Simulation summary

We ran r2SCAN on Y4CoNi3Sn2 (space group Cm) and found that its min. Sn–1NN distance is 2.746 Å and its longest Sn bond length in the first coordination shell is 2.779 Å.
We ran r2SCAN on Pd5PtSn8 (space group P2/m, #10) and found that its min. Sn–1NN distance is 2.674 Å and its longest Sn bond length in the first coordination shell is 3.067 Å.
We ran r2SCAN on SnCd5Se3TeS2 (space group Cm) and found that its min. Sn–1NN distance is 2.829 Å and its longest Sn bond length in the first coordination shell is 2.966 Å.
We ran HSE06 on Ba2SnTe3 (space group C2/c, #15) and found that its min. Sn–1NN distance is 2.956 Å and its longest Sn bond length in the first coordination shell is 3.309 Å.
When SnF4 (space group C2/c, #15) is calculated with HSE06+D3, the min. Sn–1NN distance is 2.071 Å and the longest Sn bond length in the first coordination shell is 2.113 Å.
We ran PBEsol on Pb4Sn3S6Se (space group Cm, #8) and found that its min. Sn–1NN distance is 2.776 Å and its longest Sn bond length in the first coordination shell is 3.034 Å.
When Ta2SnO6 (space group C2/m) is calculated with r2SCAN, the min. Sn–1NN distance is 2.469 Å and the longest Sn bond length in the first coordination shell is 2.497 Å.
When Sn4Ge4SeSTe6 (space group Pm, #6) is calculated with HSE06, the min. Sn–1NN distance is 2.701 Å and the longest Sn bond length in the first coordination shell is 3.415 Å.